Relaxed structures from a DFT study of Ga on Si's site near the interface of amorphous SiO2 on amorphous InGaZnO4

They can include metastable forms and reference structures, such as a clean host or a free molecule. Learned potentials proposed many of the starting structures, and made any amorphous part.

A periodic cell (Ga21In20O150Si34Zn20, charge -1), relaxed in r2SCAN:
245
Lattice="11 0 0 0 11 0 0 0 26.3236" pbc="T T T"
O 4.769 10.285 0.049
Si 9.325 10.064 0.109
O 7.634 9.955 0.177
O 9.77 0.54 0.426
O 6.734 1.876 0.39
O 1.561 7.463 0.515
Zn 8.85 2.138 0.622
O 4.659 3.739 0.563
Zn 0.464 5.769 0.598
Ga 6.291 0.144 0.732
O 2.18 2.5 0.73
O 2.117 10.431 0.805
In 5.419 5.782 0.935
O 9.559 6.014 0.994
O 6.668 7.447 1.144
O 10.011 9.025 1.178
In 8.653 7.555 1.921
Ga 0.931 8.7 1.917
Zn 2.998 3.876 1.993
In 1.905 0.996 2.201
O 9.037 3.226 2.192
O 1.064 4.721 2.202
O 6.071 10.771 2.491
O 4.308 5.391 2.673
Zn 4.636 9.366 2.722
O 2.717 8.446 2.831
Ga 10.685 3.605 2.873
O 10.956 7.46 3.089
O 0.746 10.235 3.132
O 6.002 2.831 3.151
O 0.433 1.995 3.303
O 3.524 10.919 3.317
O 3.132 2.525 3.443
Zn 7.863 2.486 3.506
Zn 3.667 6.98 3.749
O 8.173 8.549 3.675
Ga 5.567 4.499 3.784
O 7.027 5.621 3.898
Zn 0.792 5.894 3.938
Zn 7.41 10.283 3.887
In 5.043 1.196 4.011
O 8.566 0.816 4.249
Ga 2.256 9.842 4.159
O 5.146 8.195 4.253
O 10.36 4.515 4.505
In 10.655 0.602 4.667
In 9.965 8.174 4.802
O 2.429 6.122 4.931
Zn 6.838 7.397 4.882
Ga 2.573 2.209 5.186
O 6.146 10.862 5.274
O 1.773 0.55 5.383
O 4.778 4.579 5.441
In 8.397 4.94 5.393
O 7.303 3.136 5.551
O 2.684 8.995 5.698
O 8.59 6.96 5.841
O 10.635 9.822 5.764
O 4.279 1.895 5.909
Zn 5.024 9.296 5.982
O 0.203 6.976 6.091
O 10.139 1.849 6.319
O 1.875 3.567 6.261
Ga 3.174 4.982 6.295
In 7.958 1.247 6.38
Zn 10.883 3.648 6.357
Ga 1.902 7.526 6.518
Ga 5.639 3.505 6.737
O 6.22 7.932 6.94
O 9.464 4.769 7.272
In 2.01 10.478 7.257
O 3.036 6.397 7.443
O 8.212 10.467 7.408
Ga 10.035 6.604 7.523
O 6.15 1.819 7.598
O 6.623 4.915 7.611
Zn 10.075 9.796 7.643
O 4.245 10.143 7.578
Ga 4.513 0.962 7.67
O 4.017 3.911 7.888
Ga 7.531 8.821 7.879
O 1.554 8.607 8.146
O 2.743 1.281 8.157
O 9.229 8.102 8.273
Zn 10.373 1.652 8.379
O 8.503 2.228 8.432
Zn 5.664 6.609 8.373
Ga 2.405 3.045 8.454
O 0.332 10.987 8.466
Ga 7.97 4.038 8.592
O 0.561 3.257 8.734
O 0.39 6.127 8.773
Ga 6.813 1.483 9.405
In 2.287 6.984 9.407
O 4.347 7.646 9.484
O 6.86 9.11 9.583
O 5.023 0.729 9.67
Ga 10.779 4.662 9.688
In 4.776 9.618 9.774
O 6.63 3.319 9.891
Zn 4.842 4.118 9.884
O 8.944 4.962 9.882
Zn 0.927 9.713 10.031
O 3.136 3.059 10.229
O 6.265 6.113 10.388
O 3.474 5.577 10.587
O 2.852 10.144 10.738
O 7.665 0.704 10.82
In 8.386 9.641 10.9
O 10.31 10.409 10.866
In 3.16 1.155 10.996
O 1.375 8.04 11.072
Ga 7.923 5.891 11.183
O 0.525 5.004 11.339
Ga 4.778 6.741 11.333
O 9.758 2.59 11.358
Zn 2.344 4.273 11.53
O 8.94 7.357 11.625
Ga 10.579 0.989 11.848
In 7.716 2.667 11.804
O 1.292 1.634 11.894
O 4.765 8.539 12.012
O 5.638 2.541 12.273
In 0.152 6.941 12.353
O 7.621 4.683 12.536
Zn 10.496 3.908 12.639
In 2.693 8.972 12.733
O 7.578 9.518 12.812
O 3.571 1.154 13.079
O 4.639 5.764 13.07
O 9.931 0.14 13.43
O 2.526 4.211 13.441
O 2.234 6.896 13.359
Si 5.094 1.587 13.5
Zn 8.513 7.94 13.545
Ga 5.743 9.251 13.506
O 5.877 0.159 13.601
O 10.193 5.596 13.649
O 10.405 8.465 13.617
Zn 7.885 0.257 13.653
O 1.368 10.206 13.755
O 8.013 2.136 13.887
In 6.085 4.222 13.942
Si 3.18 5.66 13.871
In 1.895 2.11 13.992
O 10.949 2.762 14.059
Si 10.827 9.942 14.135
O 6.609 7.837 14.394
O 4.063 9.239 14.501
O 5.122 2.575 14.755
Ga 9.415 2.558 15.035
Si 9.7 5.536 15.201
O 8.643 6.804 15.388
O 6.32 5.409 15.539
O 3.442 5.684 15.47
O 8.915 4.214 15.572
Si 6.988 6.831 15.617
O 10.346 9.986 15.695
O 2.159 2.079 15.981
O 0.007 5.74 16.134
Si 4.052 9.722 16.065
O 5.401 10.594 16.264
O 9.817 1.498 16.415
O 2.751 10.562 16.489
O 7.919 10.723 16.55
Si 9.537 10.965 16.709
Si 3.605 5.139 16.989
Si 2.483 1.044 17.133
O 4.423 3.768 17.061
O 6.637 7.49 17.051
O 4.185 8.492 17.099
Si 6.523 0.184 17.248
O 6.33 1.79 17.372
O 2.1 4.968 17.596
Si 0.572 5.502 17.612
Si 4.986 2.539 17.916
Si 5.237 7.538 17.867
O 3.809 1.436 18.011
O 4.45 6.138 17.96
O 1.295 0.95 18.227
O 9.998 10.634 18.232
O 0.544 6.97 18.316
O 10.624 4.495 18.473
O 6.407 10.57 18.751
Si 10.952 0.665 19.045
O 10.084 2.01 19.325
O 5.696 8.096 19.332
O 5.388 3.094 19.4
O 2.587 8.098 19.626
Si 10.366 3.531 19.744
Si 1.143 7.363 19.743
Si 5.835 9.619 19.91
O 3.144 4.006 20.418
O 4.315 9.965 20.379
O 0.351 0.018 20.471
O 0.158 8.376 20.533
Si 4.726 3.84 20.648
O 1.351 6.016 20.603
O 0.678 3.49 20.682
O 9.144 4.089 20.687
O 5.29 5.348 20.864
Si 3.324 8.802 20.892
Si 1.794 4.553 21.088
Si 0.618 9.707 21.35
O 6.713 9.765 21.257
O 4.058 7.632 21.76
O 2.176 9.525 21.77
O 4.979 2.995 22.007
Si 5.033 6.386 22.074
Si 8.845 3.942 22.267
O 6.496 6.947 22.426
O 7.559 3.009 22.527
O 1.954 4.673 22.689
O 10.818 9.83 22.729
O 8.913 8.022 22.848
Si 6.741 10.345 22.785
O 6.07 0.816 22.883
Si 6.119 2.417 22.987
O 10.172 3.4 23.013
O 8.557 5.388 23.012
O 8.32 10.584 23.114
Si 7.871 6.859 23.223
O 4.402 5.538 23.336
Si 9.432 9.462 23.418
O 6.076 9.343 23.844
Si 2.946 5.038 23.893
O 5.79 2.886 24.508
Si 10.585 3.417 24.584
O 2.382 6.331 24.712
O 0.759 2.334 24.825
O 2.991 3.682 24.795
O 7.594 6.9 24.831
O 9.7 9.398 25.002
O 3.012 0.911 25.124
O 2.846 9.068 25.079
O 10.921 4.911 25.175
O 9.155 3.146 25.341
Si 2.268 2.356 25.436
In 8.721 5.246 25.637
In 6.198 8.435 25.645
Si 2.765 7.555 25.708
Si 3.168 10.461 25.896
Si 5.961 3.199 26.085
O 4.318 7.26 26.191
O 6.895 4.533 26.317

A periodic cell (Ga21In20O150Si34Zn20, net moment 1 μB), relaxed in r2SCAN:
245
Lattice="11 0 0 0 11 0 0 0 26.3236" pbc="T T T"
O 6.89 4.535 0.002
Si 9.325 10.078 0.111
O 4.747 10.279 0.098
O 7.632 9.96 0.179
O 6.725 1.882 0.4
O 9.764 0.549 0.46
O 1.567 7.461 0.519
Zn 8.841 2.147 0.625
O 4.652 3.746 0.577
Zn 0.466 5.775 0.588
Ga 6.288 0.147 0.733
O 2.173 2.495 0.739
O 2.087 10.412 0.817
In 5.421 5.79 0.934
O 9.562 6.015 1.004
O 6.664 7.46 1.157
O 10.016 9.033 1.173
In 8.655 7.566 1.912
Ga 0.942 8.728 1.893
Zn 3.017 3.875 1.981
In 1.905 1.001 2.205
O 9.056 3.234 2.199
O 1.08 4.73 2.2
O 6.08 10.787 2.501
O 4.324 5.406 2.684
Zn 4.639 9.38 2.693
O 2.732 8.458 2.829
Ga 10.702 3.618 2.873
O 10.98 7.482 3.085
O 0.751 10.248 3.149
O 6.023 2.847 3.168
O 0.464 2.021 3.336
O 3.528 10.933 3.321
O 3.16 2.54 3.449
Zn 7.879 2.491 3.5
Zn 3.687 6.996 3.745
O 8.183 8.548 3.684
Ga 5.58 4.516 3.79
O 7.04 5.638 3.921
Zn 0.825 5.914 3.9
Zn 7.425 10.29 3.874
In 5.053 1.208 4.008
O 8.578 0.825 4.249
Ga 2.27 9.84 4.151
O 5.157 8.225 4.252
O 10.38 4.54 4.508
In 10.666 0.613 4.668
In 9.986 8.182 4.793
O 2.44 6.144 4.936
Zn 6.851 7.412 4.879
Ga 2.584 2.22 5.18
O 6.179 10.889 5.285
O 1.778 0.569 5.402
In 8.418 4.952 5.393
O 4.791 4.59 5.45
O 7.318 3.153 5.576
O 2.687 9.015 5.706
O 10.598 9.843 5.774
O 4.287 1.899 5.922
O 8.619 6.972 5.874
Zn 5.04 9.318 5.966
O 0.216 7.006 6.107
O 10.135 1.872 6.317
O 1.894 3.569 6.284
Zn 10.897 3.667 6.328
Ga 3.184 4.994 6.288
In 7.948 1.24 6.364
Ga 1.919 7.536 6.512
Ga 5.658 3.512 6.736
O 6.229 7.942 6.931
O 9.476 4.774 7.292
In 2.033 10.498 7.256
O 3.047 6.404 7.445
Ga 10.023 6.634 7.511
O 8.194 10.505 7.481
O 6.171 1.834 7.617
O 6.626 4.92 7.638
Zn 10.068 9.829 7.646
O 4.271 10.152 7.577
Ga 4.543 0.971 7.667
O 4.038 3.924 7.9
Ga 7.532 8.829 7.873
O 2.783 1.278 8.219
O 1.583 8.63 8.165
Zn 10.4 1.674 8.342
Zn 5.651 6.607 8.343
O 9.232 8.131 8.306
Ga 2.426 3.055 8.448
O 0.348 0.007 8.46
O 8.526 2.22 8.466
Ga 7.991 4.034 8.584
O 0.587 3.266 8.754
O 0.375 6.163 8.784
Ga 6.869 1.459 9.417
In 2.289 6.986 9.399
O 4.36 7.641 9.48
O 6.864 9.084 9.59
O 5.085 0.709 9.694
Ga 10.785 4.681 9.668
In 4.786 9.612 9.753
O 6.658 3.301 9.905
Zn 4.871 4.13 9.857
O 8.946 4.936 9.912
Zn 0.955 9.693 9.985
O 3.168 3.069 10.237
O 6.244 6.075 10.396
O 3.454 5.591 10.585
O 2.865 10.139 10.732
In 8.439 9.547 10.847
O 7.733 0.698 10.883
In 3.181 1.15 10.946
O 10.337 10.368 10.852
O 1.383 8.041 11.082
Ga 7.909 5.89 11.173
O 0.524 4.995 11.336
Ga 4.763 6.744 11.317
O 9.785 2.583 11.393
Zn 2.358 4.275 11.52
O 8.923 7.362 11.617
Ga 10.596 0.955 11.804
In 7.735 2.738 11.781
O 1.307 1.605 11.886
O 4.759 8.527 12.019
O 5.664 2.554 12.277
In 0.173 6.93 12.358
Zn 10.559 3.891 12.646
O 7.612 4.713 12.561
In 2.679 8.987 12.717
O 7.578 9.492 12.777
O 3.609 1.125 13.049
O 4.603 5.76 13.068
O 9.891 0.127 13.393
Zn 7.891 0.254 13.438
O 2.494 4.202 13.437
O 2.211 6.903 13.376
Si 5.117 1.583 13.481
Ga 5.724 9.228 13.507
O 5.921 0.151 13.569
O 10.205 5.574 13.641
Zn 8.506 7.914 13.55
O 10.387 8.456 13.601
O 1.327 10.227 13.742
O 8.014 2.081 13.856
In 6.024 4.262 13.916
Si 3.145 5.655 13.878
In 1.91 2.061 13.961
O 10.943 2.714 14.054
Si 10.792 9.931 14.131
O 6.622 7.832 14.381
O 4.055 9.266 14.488
O 5.14 2.567 14.741
Ga 9.396 2.515 15.033
Si 9.691 5.506 15.189
O 8.637 6.779 15.373
O 8.885 4.18 15.512
O 6.306 5.408 15.532
O 3.425 5.672 15.469
Si 6.984 6.823 15.621
O 10.299 9.976 15.678
O 2.186 2.084 15.943
O 10.982 5.686 16.139
Si 4.046 9.735 16.064
O 5.392 10.611 16.248
O 9.805 1.476 16.413
O 2.736 10.568 16.475
O 7.902 10.705 16.601
Si 9.514 10.946 16.725
Si 3.59 5.134 16.994
O 6.627 7.492 17.042
Si 2.478 1.054 17.119
O 4.421 3.769 17.05
O 4.182 8.496 17.081
Si 6.501 0.188 17.264
O 6.32 1.797 17.37
O 2.087 4.952 17.594
Si 0.555 5.474 17.625
Si 4.979 2.546 17.921
Si 5.225 7.541 17.866
O 3.798 1.442 17.997
O 4.437 6.142 17.95
O 1.272 0.989 18.187
O 10.018 10.615 18.229
O 0.521 6.948 18.311
O 10.612 4.462 18.479
O 6.347 10.584 18.763
Si 10.959 0.66 19.041
O 10.071 1.986 19.338
O 5.683 8.099 19.326
O 5.37 3.096 19.403
O 2.562 8.063 19.634
Si 1.108 7.346 19.746
Si 10.358 3.508 19.761
Si 5.797 9.619 19.923
O 0.406 0.006 20.445
O 3.137 4.036 20.416
O 4.273 9.942 20.384
O 0.126 8.373 20.52
O 1.293 5.998 20.611
O 0.678 3.463 20.688
Si 4.715 3.844 20.656
O 9.137 4.074 20.696
O 5.305 5.341 20.875
Si 3.297 8.768 20.904
Si 1.776 4.546 21.096
Si 0.605 9.695 21.343
O 6.675 9.768 21.267
O 4.048 7.607 21.763
O 2.149 9.474 21.793
O 4.956 2.991 22.011
Si 5.034 6.373 22.087
Si 8.831 3.938 22.277
O 6.488 6.951 22.447
O 7.537 3.015 22.536
O 1.947 4.666 22.695
O 10.781 9.86 22.701
Si 6.708 10.348 22.796
O 6.043 0.821 22.895
O 8.905 8.028 22.86
Si 6.098 2.421 22.995
O 10.16 3.392 23.019
O 8.554 5.388 23.018
O 8.286 10.585 23.125
Si 7.87 6.859 23.233
O 4.4 5.522 23.345
Si 9.414 9.476 23.417
Si 2.942 5.026 23.899
O 6.038 9.352 23.859
O 5.771 2.891 24.517
Si 10.576 3.412 24.589
O 2.38 6.319 24.721
O 0.746 2.326 24.837
O 2.982 3.67 24.803
O 7.598 6.903 24.844
O 9.706 9.43 24.998
O 2.998 0.898 25.145
O 2.844 9.062 25.087
O 10.915 4.906 25.18
O 9.143 3.148 25.345
Si 2.256 2.347 25.443
In 8.719 5.247 25.645
In 6.199 8.433 25.646
Si 2.767 7.547 25.708
Si 3.153 10.449 25.912
Si 5.951 3.203 26.092
O 4.321 7.258 26.19

A periodic cell (Ga21In20O150Si34Zn20, charge +1), relaxed in r2SCAN:
245
Lattice="11 0 0 0 11 0 0 0 26.3236" pbc="T T T"
O 6.892 4.533 0.008
Si 9.33 10.086 0.114
O 4.73 10.268 0.144
O 7.635 9.959 0.184
O 6.723 1.882 0.406
O 9.764 0.55 0.5
O 1.573 7.455 0.522
Zn 8.838 2.15 0.621
O 4.653 3.746 0.586
Zn 0.469 5.775 0.579
Ga 6.29 0.146 0.732
O 2.17 2.489 0.746
O 2.065 10.393 0.826
In 5.424 5.791 0.927
O 9.564 6.01 1.011
O 6.655 7.47 1.167
O 10.023 9.03 1.169
In 8.651 7.571 1.896
Ga 0.948 8.742 1.87
Zn 3.032 3.87 1.97
In 1.901 0.999 2.205
O 9.073 3.23 2.204
O 1.092 4.731 2.199
O 6.088 10.801 2.509
O 4.334 5.414 2.688
Zn 4.641 9.388 2.66
O 2.746 8.461 2.823
Ga 10.717 3.621 2.873
O 0.003 7.493 3.084
O 6.039 2.856 3.182
O 0.753 10.251 3.162
O 3.529 10.938 3.324
O 0.49 2.036 3.367
O 3.18 2.547 3.454
Zn 7.891 2.493 3.494
Zn 3.704 7.003 3.737
O 8.192 8.55 3.682
Ga 5.587 4.526 3.79
O 7.048 5.647 3.932
Zn 0.85 5.921 3.868
Zn 7.436 10.294 3.862
In 5.055 1.216 4.001
Ga 2.281 9.828 4.14
O 8.587 0.831 4.258
O 5.166 8.247 4.252
O 10.395 4.547 4.513
In 10.677 0.612 4.669
In 9.998 8.184 4.781
O 2.447 6.159 4.939
Zn 6.859 7.422 4.872
Ga 2.586 2.225 5.174
O 6.203 10.907 5.29
O 1.778 0.579 5.421
In 8.432 4.957 5.386
O 4.8 4.596 5.454
O 7.33 3.161 5.596
O 2.683 9.024 5.711
O 10.57 9.852 5.78
O 4.29 1.898 5.929
O 8.63 6.978 5.883
Zn 5.054 9.329 5.957
O 0.218 7.025 6.118
O 10.136 1.875 6.33
O 1.905 3.57 6.298
Zn 10.905 3.678 6.317
Ga 3.193 4.998 6.284
In 7.934 1.23 6.356
Ga 1.929 7.531 6.492
Ga 5.67 3.518 6.735
O 6.237 7.952 6.93
O 9.48 4.779 7.301
In 2.051 10.505 7.254
O 3.05 6.411 7.444
Ga 10.017 6.648 7.507
O 8.182 10.532 7.533
O 6.18 1.842 7.628
Zn 10.059 9.843 7.644
O 4.287 10.158 7.571
Ga 4.555 0.977 7.663
O 6.623 4.924 7.66
O 4.048 3.931 7.902
Ga 7.532 8.838 7.882
O 1.59 8.652 8.183
O 2.798 1.274 8.254
Zn 10.405 1.688 8.331
Zn 5.646 6.609 8.328
O 9.234 8.147 8.32
Ga 2.436 3.063 8.44
O 0.349 0.019 8.465
O 8.541 2.225 8.486
Ga 7.999 4.038 8.583
O 0.596 3.267 8.762
O 0.37 6.179 8.788
Ga 6.888 1.448 9.42
In 2.289 6.987 9.39
O 4.366 7.636 9.475
O 6.866 9.067 9.604
O 5.108 0.697 9.704
Ga 10.784 4.689 9.657
Zn 4.889 4.14 9.843
In 4.791 9.605 9.751
O 6.671 3.287 9.918
O 8.946 4.931 9.925
Zn 0.956 9.671 9.955
O 3.186 3.079 10.236
O 6.228 6.049 10.406
O 3.433 5.605 10.586
O 2.86 10.132 10.717
In 8.454 9.507 10.846
O 10.348 10.355 10.825
O 7.755 0.695 10.907
In 3.176 1.146 10.902
O 1.373 8.047 11.078
Ga 7.9 5.888 11.173
O 0.516 4.991 11.335
Ga 4.753 6.742 11.318
O 9.802 2.581 11.404
Zn 2.359 4.274 11.51
O 8.918 7.357 11.622
Ga 10.604 0.941 11.789
In 7.749 2.754 11.784
O 1.309 1.601 11.866
O 4.752 8.524 12.016
O 5.675 2.567 12.294
In 0.178 6.923 12.361
Zn 10.58 3.886 12.65
O 7.616 4.719 12.572
In 2.677 8.994 12.712
O 7.577 9.48 12.777
O 3.609 1.114 13.014
O 4.59 5.753 13.064
O 9.88 0.103 13.354
Zn 7.885 0.253 13.406
O 2.475 4.2 13.429
O 2.204 6.904 13.369
Si 5.108 1.568 13.469
Ga 5.716 9.219 13.507
O 5.92 0.144 13.556
O 10.219 5.556 13.643
Zn 8.502 7.911 13.563
O 10.385 8.447 13.597
O 1.316 10.235 13.731
In 1.912 2.048 13.935
O 8.014 2.07 13.851
In 6.009 4.269 13.905
Si 3.131 5.651 13.877
O 10.934 2.693 14.047
Si 10.783 9.928 14.123
O 6.616 7.814 14.367
O 4.051 9.267 14.484
O 5.115 2.563 14.724
Ga 9.386 2.506 15.037
Si 9.693 5.497 15.191
O 8.634 6.77 15.356
O 8.875 4.173 15.503
O 6.305 5.396 15.529
O 3.419 5.667 15.464
Si 6.98 6.814 15.619
O 10.278 9.98 15.662
O 2.209 2.08 15.918
O 10.975 5.675 16.145
Si 4.044 9.733 16.066
O 5.388 10.612 16.242
O 9.806 1.471 16.411
O 2.731 10.566 16.468
O 7.895 10.708 16.607
Si 9.505 10.941 16.728
O 4.422 3.768 17.039
Si 3.584 5.131 16.994
O 6.62 7.488 17.033
Si 2.476 1.051 17.113
O 4.179 8.492 17.077
Si 6.492 0.188 17.271
O 6.311 1.798 17.365
O 2.082 4.942 17.589
Si 0.55 5.465 17.634
Si 4.976 2.552 17.925
O 4.435 6.139 17.944
Si 5.221 7.539 17.868
O 3.79 1.449 17.988
O 1.253 1.01 18.154
O 10.022 10.609 18.224
O 0.515 6.938 18.315
O 10.609 4.447 18.479
O 6.33 10.586 18.766
Si 10.959 0.66 19.037
O 10.064 1.978 19.341
O 5.685 8.099 19.321
O 5.361 3.102 19.404
O 2.555 8.043 19.644
Si 10.357 3.499 19.769
Si 1.094 7.338 19.756
Si 5.785 9.617 19.929
O 0.441 0.003 20.423
O 3.137 4.062 20.414
O 4.257 9.931 20.38
O 0.114 8.376 20.517
O 1.26 5.99 20.623
O 0.684 3.448 20.685
Si 4.713 3.854 20.661
O 9.138 4.072 20.701
O 5.32 5.343 20.882
Si 3.288 8.755 20.912
Si 1.769 4.543 21.102
Si 0.603 9.696 21.338
O 6.658 9.767 21.274
O 4.05 7.601 21.769
O 2.14 9.457 21.803
O 4.947 2.996 22.013
Si 5.039 6.37 22.097
Si 8.829 3.938 22.282
O 7.531 3.02 22.539
O 6.487 6.956 22.468
O 1.945 4.653 22.7
O 10.763 9.887 22.681
Si 6.691 10.353 22.802
O 6.03 0.827 22.892
O 8.909 8.034 22.873
Si 6.091 2.425 22.995
O 10.158 3.388 23.021
O 8.556 5.389 23.027
O 8.268 10.587 23.135
Si 7.876 6.862 23.241
O 4.4 5.514 23.349
Si 9.409 9.491 23.416
Si 2.943 5.014 23.901
O 6.014 9.368 23.872
O 5.767 2.892 24.521
Si 10.576 3.405 24.588
O 2.38 6.306 24.726
O 0.743 2.317 24.843
O 2.982 3.66 24.81
O 7.607 6.907 24.855
O 9.719 9.46 24.996
O 2.844 9.056 25.092
O 2.995 0.886 25.164
O 10.914 4.898 25.184
O 9.141 3.143 25.345
Si 2.253 2.338 25.447
In 8.723 5.242 25.645
In 6.2 8.428 25.643
Si 2.769 7.537 25.705
Si 3.144 10.437 25.925
Si 5.95 3.202 26.093
O 4.325 7.253 26.186

A periodic cell (Ga21In20O150Si34Zn20, net moment 1 μB), relaxed in r2SCAN:
245
Lattice="11 0 0 0 11 0 0 0 26.3236" pbc="T T T"
O 6.884 4.534 0.007
Si 9.318 10.08 0.112
O 4.727 10.277 0.122
O 7.624 9.964 0.181
O 6.714 1.884 0.395
O 9.758 0.551 0.457
O 1.561 7.463 0.521
Zn 8.831 2.146 0.629
O 4.641 3.753 0.57
Zn 0.467 5.778 0.588
Ga 6.277 0.151 0.73
O 2.162 2.5 0.736
O 2.059 10.413 0.813
In 5.421 5.79 0.944
O 9.566 6.015 1.017
O 6.675 7.452 1.166
O 10.008 9.036 1.174
In 8.663 7.566 1.933
Ga 0.929 8.742 1.889
Zn 3.006 3.884 1.978
In 1.88 1.01 2.201
O 9.042 3.25 2.191
O 1.072 4.741 2.203
O 6.068 10.805 2.499
O 4.31 5.418 2.684
Zn 4.617 9.399 2.679
O 2.705 8.472 2.826
Ga 10.686 3.636 2.871
O 10.954 7.496 3.089
O 0.725 10.263 3.147
O 6.007 2.874 3.164
O 0.444 2.039 3.333
O 3.507 10.944 3.307
O 3.14 2.546 3.435
Zn 7.862 2.517 3.495
Zn 3.667 7.013 3.74
O 8.172 8.567 3.692
Ga 5.57 4.54 3.795
O 7.029 5.667 3.92
Zn 0.81 5.93 3.898
Zn 7.406 10.308 3.877
In 5.03 1.228 3.99
Ga 2.247 9.86 4.148
O 8.563 0.848 4.243
O 5.136 8.245 4.235
O 10.36 4.561 4.505
In 10.649 0.633 4.67
In 9.975 8.209 4.801
O 2.421 6.166 4.933
Zn 6.83 7.438 4.88
Ga 2.557 2.24 5.168
O 6.153 10.912 5.275
O 1.759 0.583 5.389
In 8.41 4.986 5.392
O 4.774 4.626 5.451
O 7.309 3.192 5.566
O 2.66 9.03 5.699
O 10.598 9.865 5.784
O 4.266 1.925 5.894
O 8.606 7.003 5.891
Zn 5.009 9.333 5.948
O 0.197 7.024 6.113
In 7.936 1.273 6.347
O 10.12 1.894 6.322
O 1.866 3.596 6.252
Zn 10.881 3.69 6.331
Ga 3.156 5.009 6.287
Ga 1.9 7.555 6.511
Ga 5.64 3.547 6.727
O 6.211 7.96 6.912
O 9.456 4.804 7.304
In 1.997 10.514 7.253
O 3.016 6.419 7.445
O 8.181 10.527 7.441
Ga 10.005 6.669 7.52
Ga 4.513 0.979 7.619
O 6.142 1.865 7.571
O 6.606 4.947 7.647
O 4.241 10.16 7.553
Zn 10.049 9.861 7.652
Ga 7.512 8.861 7.843
O 4.009 3.937 7.888
O 2.756 1.298 8.165
O 1.563 8.651 8.169
O 9.209 8.166 8.324
Zn 10.383 1.702 8.353
Zn 5.671 6.649 8.368
O 0.322 0.028 8.486
O 8.498 2.248 8.459
Ga 2.419 3.056 8.478
Ga 7.983 4.068 8.58
O 0.58 3.293 8.759
O 0.347 6.202 8.798
Ga 6.8 1.508 9.355
In 2.283 7.008 9.398
O 4.356 7.66 9.486
O 5.062 0.72 9.621
O 6.849 9.1 9.559
Ga 10.784 4.713 9.676
Zn 4.848 4.193 9.815
In 4.771 9.631 9.753
O 6.623 3.332 9.897
O 8.941 4.899 9.953
Zn 0.959 9.715 10.005
O 3.18 3.059 10.252
O 6.263 6.117 10.408
O 3.467 5.594 10.532
O 2.851 10.172 10.724
O 7.743 0.691 10.755
In 8.455 9.465 10.811
O 10.329 10.356 10.903
In 3.237 1.161 11.01
O 1.388 8.045 11.092
Ga 7.895 5.856 11.222
O 0.53 5.004 11.347
Ga 4.767 6.775 11.333
O 9.79 2.508 11.424
Zn 2.384 4.314 11.515
O 8.922 7.335 11.625
In 7.747 2.71 11.722
Ga 10.654 0.923 11.874
O 1.348 1.614 11.943
O 4.77 8.63 11.989
O 5.783 2.017 12.07
In 0.197 6.932 12.402
Zn 10.538 3.894 12.62
O 7.636 4.622 12.576
In 2.701 8.96 12.742
O 7.554 9.548 12.691
O 4.598 5.996 13.033
O 3.637 1.079 13.127
O 2.599 4.242 13.415
O 2.16 6.912 13.43
O 9.951 0.168 13.494
Si 5.182 1.464 13.473
Zn 8.496 7.981 13.512
Ga 5.733 9.221 13.518
Zn 7.926 0.232 13.58
O 10.358 8.467 13.621
O 10.158 5.585 13.653
O 1.354 10.161 13.772
O 5.959 0.083 13.857
O 8.075 2.14 13.9
Si 3.228 5.716 13.861
In 2.007 2.181 13.979
O 0.047 2.84 14.094
Si 10.824 9.92 14.177
O 6.723 7.903 14.415
O 5.261 2.64 14.55
In 6.84 3.93 14.46
O 4.068 9.195 14.53
Ga 9.563 2.453 15.02
Si 9.691 5.503 15.204
O 8.839 4.139 15.456
O 3.45 5.698 15.469
O 8.655 6.75 15.481
O 6.28 5.486 15.561
Si 7.005 6.881 15.66
O 10.319 9.952 15.727
O 2.209 2.07 15.964
Si 4.019 9.67 16.1
O 10.983 5.558 16.151
O 5.367 10.52 16.366
O 9.813 1.458 16.455
O 2.727 10.541 16.494
O 7.904 10.696 16.619
Si 9.519 10.919 16.76
O 4.457 3.728 16.992
Si 3.635 5.113 16.963
Si 2.476 1.029 17.129
O 6.602 7.564 17.059
O 4.101 8.426 17.12
Si 6.499 0.149 17.305
O 6.3 1.768 17.343
O 2.134 4.914 17.584
Si 0.598 5.415 17.63
Si 4.965 2.524 17.923
Si 5.201 7.524 17.888
O 3.786 1.427 18.027
O 4.493 6.081 17.96
O 1.259 0.971 18.186
O 0.545 6.904 18.286
O 10.004 10.597 18.269
O 10.658 4.412 18.497
O 6.381 10.597 18.827
Si 10.964 0.639 19.064
O 5.664 8.095 19.343
O 10.074 1.96 19.373
O 5.369 3.101 19.388
O 2.567 8.029 19.638
Si 1.108 7.32 19.73
Si 10.381 3.479 19.789
Si 5.791 9.609 19.952
O 3.147 4.05 20.421
O 4.26 9.928 20.399
O 0.123 8.356 20.492
O 0.434 10.986 20.457
O 1.266 5.972 20.601
O 0.699 3.429 20.718
Si 4.724 3.84 20.655
O 9.154 4.067 20.702
O 5.333 5.327 20.888
Si 3.295 8.739 20.909
Si 1.781 4.538 21.106
Si 0.604 9.662 21.342
O 6.659 9.739 21.302
O 4.048 7.581 21.767
O 2.14 9.424 21.804
O 4.96 2.972 21.999
Si 5.042 6.357 22.099
Si 8.832 3.931 22.281
O 7.538 3.003 22.528
O 6.485 6.953 22.467
O 1.95 4.68 22.701
O 10.773 9.835 22.693
Si 6.702 10.34 22.82
O 6.042 0.815 22.906
O 8.903 8.017 22.866
Si 6.099 2.415 22.994
O 10.158 3.386 23.025
O 8.546 5.379 23.016
O 8.282 10.575 23.137
Si 7.87 6.849 23.243
O 4.409 5.504 23.354
Si 9.41 9.465 23.422
Si 2.947 5.02 23.907
O 6.028 9.356 23.89
O 5.771 2.898 24.512
Si 10.571 3.409 24.595
O 2.391 6.31 24.735
O 0.739 2.32 24.837
O 2.979 3.657 24.797
O 7.604 6.895 24.854
O 9.705 9.427 25.002
O 2.992 0.893 25.148
O 2.84 9.058 25.091
O 10.912 4.902 25.186
O 9.136 3.147 25.349
Si 2.248 2.341 25.442
In 8.719 5.242 25.666
Si 2.767 7.546 25.718
In 6.205 8.423 25.664
Si 3.139 10.445 25.92
Si 5.942 3.207 26.089
O 4.321 7.263 26.206
